Calculated properties

At the binary-encounter-Bethe (BEB) theory on G0W0 levels//ωB97X-D3(BJ) level, gaseous SeCl(NHMe) (name: chloro(methylamido)selenium) (remark: not checked against measurements) shows a total electron-impact ionization cross section at 70 eV of 13.4 Å², a total electron-impact ionization cross section at 100 eV of 12.8 Å², a total electron-impact ionization cross section at 200 eV of 9.84 Å², a total electron-impact ionization cross section at 500 eV of 5.63 Å² and a total electron-impact ionization cross section at 1000 eV of 3.37 Å².
At the HSE level, a substitutional Sn impurity at the In site complexed with a missing In atom (Sn(In)–v(In)) in cubic In2O3 (on the In site with 6 O neighbours at a mean 2.18 Å and the In site with 6 O neighbours at a mean 2.19 Å, net spin 1 μB at charge -1 and 0 μB at charge -2, in a metastable form at charge -2) (remark: one charge is never the lowest (negative U); the host also self-traps holes; such barriers missed their lab check, and real ones can be far lower) shows a Marcus capture barrier (hole capture at charge -2) of 0.10 eV.
According to r2SCAN+rVV10, XeF2 adsorbed on bare β-Ga2O3(010) (coverage 0.73 per nm², reacted: split into Xe (unbound) and 2 × F (on Ga), 2 Xe-F bonds opened) (remark: not checked against measurements; the surface is metastable, as it has a lower form; other products may be lower) has a reactive adsorption energy from the gas (negative if exothermic) of -4.62 eV.
According to r2SCAN+rVV10, the reaction C-C + HBr → C-Br + H-C of one molecule with one C-C bond in a-C:H (36 at.% H, C96H54) (at one 1.58 Å bond picked as typical, with the attacked C bonded to 2 H and 2 C, and the leaving C to 1 H and 3 C at angles of 101°, 106° and 113° to the bond, with the molecule beside it, before it reacts) (remark: the glass is a bond-switching model) has a Bader charge of the attacked C of 0.04 e, a Bader charge of the leaving C of 0.06 e, a Bader charge of the molecule's Br of -0.12 e and a Bader charge of the transferred H of 0.13 e.
At the LAK on r2SCAN geometries level, crystalline silicon (Fd-3m) with 3.9×10²⁰ cm⁻³ of beryllium impurities occupying 0.781% of the lattice sites (periodic array of neutral dopants, at the undoped r2SCAN lattice, no spin-orbit coupling) (remark: not checked against measurements) shows a shift of the valence band edge on doping (aligned at the host's cores) of 0.156 eV, a spectral weight kept by the valence band edge of 84 %, a share of the valence band edge on Be of 5.2 %, a shift of the conduction band edge on doping (aligned at the host's cores) of 0.050 eV, a spectral weight kept by the conduction band edge of 99 % and a share of the conduction band edge on Be of 0.2 %.
At the r²SCAN level, the 36 In atoms in In-Ga-Zn oxide (amorphous, 2:1:1 metal atomic ratio) (defect-free, quenched sample 8) (remark: such values missed their lab check, which had only other elements; a learned potential made the glass) shows a mean size of the quadrupole coupling C_Q of ¹¹⁵In (over all) of 183 MHz, a mean size of the quadrupole coupling C_Q of ¹¹⁵In (over the 8 bonded to 5 O) of 187 MHz and a mean size of the quadrupole coupling C_Q of ¹¹⁵In (over the 25 bonded to 6 O) of 179 MHz.
According to a mean-field microkinetic model on r2SCAN+rVV10//rev-vdW-DF2 (worse than guessing on published processes), thermal atomic layer deposition of ruthenium on Ru(10-11) from (2,4-dimethylpentadienyl)(ethylcyclopentadienyl)ruthenium and then N2H4 (doses: 10 Pa for 2 s then 100 Pa for 10 s, with 5 s purges, dmpd: 2,4-dimethylpentadienyl) (remark: this model missed its lab check; the model has no sink for the precursor's carbon, so any that stays limits growth; self-limited growth) has a net Ru growth per cycle (400 °C) of 0.53 atoms/nm².
At the optB86b-vdW on r2SCAN geometries level, Bi migration by the vacancy mechanism in TiAl3 (I4/mmm) (on Al's site, paired with a vacancy of Al) (remark: the same calculation in r2SCAN missed its lab check; an upper bound) shows an activation energy of diffusion at a fixed vacancy concentration of 0.41 eV.